Simulation summary

Compound & Case & Theory & Remark & Ga 2p binding energy relative to the average for gallium in the defect-free film [eV] \\
\hline
amorphous InGaZnO4 (cooled at 270 K/ps) & Ga atom (with a share of the trapped electrons; neighbours O at 1.85, 1.98, 2.02 and 2.20 Å; nearest metal In at 2.74 Å; 1.72 Å from the defect) at an O vacancy (charge 0; the missing O was bonded to 1 In, 2 Ga and 1 Zn; nearest metals In at 1.2 Å, Ga at 1.7 Å, Ga at 2.3 Å, Zn at 2.6 Å and In at 3.6 Å) & LAK ΔSCF on r2SCAN geometries & not checked against measurements; a learned potential made the glass & -0.40 \\
Ga2O3 (amorphous) & Ga atom (with a share of the trapped electrons; neighbours O at 1.81, 1.91 and 1.96 Å; nearest metal Ga at 2.48 Å; 1.55 Å from the defect) at an O vacancy (charge 0; the missing O was bonded to 4 Ga; nearest metals Ga at 1.5 Å, Ga at 1.8 Å, Ga at 2.3 Å, Ga at 2.3 Å and Ga at 3.4 Å) & LAK ΔSCF on r2SCAN geometries & not checked against measurements; a learned potential made the glass & -0.90 \\